First-principles data

compound & case & theory & result \\
\hline
gas-phase MoOF4···SiH(CH3)3 adduct formed prior to ligand exchange to MoH(O)F3 and SiF(CH3)3 & total electron spin 0 & ωB97X-D3(BJ) & Si-F distance (bond that the reaction forms) 3.17 Å; Si-F Mayer bond order (bond that the reaction forms) 0.00 \\
first transition state in the aqueous cleavage of the Si-F bond of Si(OSiH3)(OH)2-F (a cluster model of fluorinated SiO2) by OH⁻ & 3 further explicit waters, etchant at 1 mol/L, associative path; at this point: Si-O forms and 2 H transfers & B3LYP-D4/C-PCM & Si-F distance (bond to the leaving group) 1.670 Å; magnitude of the imaginary frequency 200 cm-1; Si-O distance (forming bond) 2.138 Å; angle between the forming bond and the bond to the leaving group 178 degrees \\
post-reaction complex for the gas-phase ligand metathesis ZrF4 + Si2H6 → ZrHF3 + SiH3SiH2F & total electron spin 0 & ωB97X-D3(BJ) & Si-F distance (bond that the reaction forms) 1.67 Å; Si-F Mayer bond order (bond that the reaction forms) 0.82 \\
intermediate in the aqueous cleavage of the Si-F bond of SiH3-F by water (helped by HF) & 3 further explicit waters, etchant at 1 mol/L, associative path; at this point: adduct & B3LYP-D4/C-PCM & Si-F distance (bond to the leaving group) 1.667 Å; Si-O distance (new bond) 2.413 Å; angle between the new bond and the bond to the leaving group 178 degrees \\
gaseous SiF2Br⁺ & singlet, cation of: bromodifluorosilyl radical & ωB97X-D3(BJ) & Si-F distance (center to ligand) 1.534 Å; Si-Br distance 2.071 Å; smallest Br-Si-F angle 122 degrees; largest Br-Si-F angle 123 degrees; F-Si-F angle 115 degrees \\
gaseous SiF2(SH)⁻ & singlet, anion of: difluoro(sulfanyl)silicon & ωB97X-D3(BJ) & Si-F distance (center to ligand) 1.670 Å; Si-S distance 2.295 Å; F-Si-F angle 96 degrees; F-Si-S angle 97 degrees \\
gaseous SiF3(NEt2) & name: (diethylamino)trifluorosilane & ωB97X-D3(BJ) & Si-F distance (center to ligand) 1.584 Å; Si-N distance 1.671 Å; smallest F-Si-F angle 105 degrees; largest F-Si-F angle 110 degrees; smallest F-Si-N angle 110 degrees; largest F-Si-N angle 116 degrees \\
the transition state of the gas-phase protolysis SiF4 + HI → SiF3I + HF & singlet path & ωB97X-D3(BJ) & Si-F distance (breaking bond) 1.82 Å; Si-F Mayer bond order (breaking bond) 0.67; H-I distance (breaking bond) 1.92 Å; H-I Mayer bond order (breaking bond) 0.47; Si-I distance (forming bond) 2.71 Å; Si-I Mayer bond order (forming bond) 0.73 \\
gas-phase AlF3···SiH2Cl2 adduct formed prior to ligand exchange to AlHF2 and SiHCl2F & total electron spin 0 & ωB97X-D3(BJ) & Si-F distance (bond that the reaction forms) 2.66 Å; Si-F Mayer bond order (bond that the reaction forms) 0.08 \\
TS for the homogeneous vapor-phase exchange of ligands that converts MoO2F2 and SiH2Cl2 into MoH(O)2F and SiHCl2F & on the singlet potential energy surface & ωB97X-D3(BJ) & Si-F distance (forming bond) 1.88 Å; Si-F Mayer bond order (forming bond) 0.56 \\
transition state of the gas-phase ligand exchange TaF5 + SiH3N(CH3)2 → Ta(N(CH3)2)F4 + SiH3F & on the singlet potential energy surface & ωB97X-D3(BJ) & Si-F distance (forming bond) 1.71 Å; Si-F Mayer bond order (forming bond) 0.73 \\
second transition state in the aqueous cleavage of the Si-F bond of Si(OH)3-F by NH3 & 3 further explicit waters, etchant at 1 mol/L, associative path; at this point: Si-F breaks & B3LYP-D4/C-PCM & Si-F distance (bond to the leaving group) 2.469 Å; magnitude of the imaginary frequency 95 cm-1 \\
first transition state in the aqueous cleavage of the Si-F bond of Si(OSiH3)3-F (a cluster model of fluorinated SiO2) by water (helped by HF) & 3 further explicit waters, etchant at 1 mol/L, associative path; at this point: Si-O forms and H transfer & B3LYP-D4/C-PCM & Si-F distance (bond to the leaving group) 1.709 Å; magnitude of the imaginary frequency 424 cm-1; Si-O distance (forming bond) 1.932 Å; angle between the forming bond and the bond to the leaving group 178 degrees \\
gaseous SiF2(OMe) & name: difluoro(methoxo)silicon & ωB97X-D3(BJ) & Si-F distance (center to ligand) 1.592 Å; Si-O distance 1.623 Å; F-Si-F angle 108 degrees; smallest F-Si-O angle 107 degrees; largest F-Si-O angle 110 degrees \\
gaseous SiF(NH2)⁺ & doublet, cation of: amidofluorosilicon & ωB97X-D3(BJ) & Si-F distance 1.552 Å; Si-N distance 1.638 Å; F-Si-N angle 118 degrees \\
solution-phase SiH(SiH3)2-F (in H2O) & starting structure, before any attack on the bond at the dash & B3LYP-D4/C-PCM & Si-F distance (bond to the leaving group) 1.648 Å \\